Formula, Theory, Remark, Refractive index at 1550 nm
melt-quenched amorphous Ge27Sb25S24Se24, r2SCAN with HSE06's shift, a learned potential made the glass, 3.416
melt-quenched amorphous Se42S37Ge21, r2SCAN with HSE06's shift, a learned potential made the glass, 2.244
melt-quenched amorphous Se69Sb19Ge12, r2SCAN with HSE06's shift, a learned potential made the glass, 2.896
melt-quenched amorphous Ge44Se31Sb25, r2SCAN with HSE06's shift, a learned potential made the glass, 4.475
melt-quenched amorphous Ge35Te28As24Se13, r2SCAN with HSE06's shift, a learned potential made the glass, 4.070
melt-quenched amorphous Se58Si23As11Te8, r2SCAN with HSE06's shift, a learned potential made the glass, 2.287
melt-quenched amorphous Se68P12Ge11As9, r2SCAN with HSE06's shift, a learned potential made the glass, 2.679
melt-quenched amorphous Te57Si31Ge12, r2SCAN with HSE06's shift, a learned potential made the glass, 3.209
melt-quenched amorphous Se65Ge18Sb17, r2SCAN with HSE06's shift, a learned potential made the glass, 2.723
melt-quenched amorphous Te54Si24As22, r2SCAN with HSE06's shift, a learned potential made the glass, 3.361
amorphous Ge7Se69Te24, r2SCAN with HSE06's shift, a learned potential made the glass, 3.143
melt-quenched amorphous Sb36Ge34Te30, r2SCAN with HSE06's shift, a learned potential made the glass, 5.415